Computed values

Formula; Space group; Case; Method; Remark; Smallest-magnitude principal value of the ⁹¹Zr hyperfine tensor [MHz]; Intermediate-magnitude principal value of the ⁹¹Zr hyperfine tensor [MHz]; A(⁹¹Zr) principal value (largest in magnitude) [MHz]
monoclinic ZrO2; P21/c; N on O's site next to Sr on Zr's site, charge +2, spin 1/2, on the O site with 3 Zr at a mean 2.09 Å, about C1 symmetry, nucleus: Zr with 6 O at 2.07 to 2.20 Å and 1 N at 2.41 Å, 2.41 Å from the atom with the most spin; DFT-HSE06; "the isotropic part is numerically unsure by about 3 MHz; the isotropic part lacks core polarization"; 6.19; 6.61; 8.50